At the r²SCAN level, the recoil ejection of F from the surface of reconstructed F-terminated a-HfO2 surface (kick along the outward normal to the F atom, which has 1 F-Hf bond to the surface and is outermost, 1.19 nm² cell at 0 K) (remark: a learned potential made the glass) shows a bond length d_F–Hf to the substrate before the impulse of 1.90 Å, a pre-kick Bader charge of the kicked F of -0.68 e and a mean Bader charge on the bonded Hf neighbors before the kick of 2.71 e.